Calculations on a (101̄0) slab of hexagonal ScAuIn (P6₃/mmc) (16.5 Å thick layer) with SOGGA yield a vacuum work function of 3.1 eV.
With rVV10, we obtain for a substitutional gold impurity at the selenium site (Au(Se)) (site 2 of 2) in hexagonal GaSe (P6̄m2) (1 of 16 replaced) (remark: doubtful: the moment doesn't fit the electron count, so bands are partly filled on this k-mesh) a net spin magnetization integrated over the cell of 0.883 μB and a largest local spin magnetic moment μ_spin of 0.097 μB.
With r²SCAN+rVV10, we obtain for a substitutional gold impurity at the hafnium site (Au(Hf)) in 1T-HfS₂ (P3̄m1) (1 of 9 replaced) a net spin magnetization integrated over the cell of 1 μB and a largest local spin magnetic moment μ_spin of 0.227 μB.
Calculations on a neutral manganese vacancy (V(Mn)) in Cu3Au-type MnPd₃ (32-site supercell, μ_Mn at the Mn-rich limit) with PBEsol yield a defect formation enthalpy ΔHf of 2.2 eV.
Calculations on a (0 1 0) slab of orthorhombic RuAl₂ (Fddd) (6.0 Å thick layer) with r2SCAN yield a surface energy σ of 2.6 J/m^2.
Calculations on a (1 0 0) slab of tetragonal LaRhNiSnSb (P4/nmm) (8.8 Å thick layer) with SG4 (remark: doubtful: it includes the strain energy of another functional's geometry) yield a surface energy σ of 1.2 J/m^2.
Calculations on zinc-blende CdSe (F-43m) with vdW-DF3-opt1 yield a hole effective mass mh* harmonically averaged over directions of 0.118 m_e. Experimentally, CdSe (P63mc) has a hole mass of 0.6 m_e (density-of-states).
With PBEsol, we obtain for a substitutional aluminum impurity at the zinc site (Al(Zn)) in triclinic PbSn₂ZnS₄ (P1) (1 of 4 replaced) a substitution energy of -0.3 eV.
With PBEsol, we obtain for a (1 0 0) slab of monoclinic CuIrS₂ (C2/m) (11.7 Å thick layer) a conduction band minimum below the vacuum level of 3.7 eV.
Calculations on tetragonal Ti₂Ni₁₂AlGa (I4/mmm) with HSE06 yield an atomic volume of 11 Å^3/atom.
Calculations on the (110) surface of Mg2AuAg (Fm-3m) (11.5 Å film) with LDA (remark: doubtful: it includes the strain energy of another functional's geometry) yield a surface energy σ of 1.2 J/m^2.
With HSE06, we obtain for a substitutional arsenic impurity at the silicon site (As(Si)) in wadsleyite (Mg₂SiO₄) (1 of 4 replaced) a computed largest gap near EF of 2.223 eV, a computed E_LUMO − E_HOMO of 1.704 eV, a net spin magnetization integrated over the cell of 1 μB and a largest local spin magnetic moment μ_spin of 0.249 μB. In experiments on undoped Mg2SiO4 (forsterite, Pnma), the band gap is 8.7 eV (300 K, normal-incidence specular reflectance).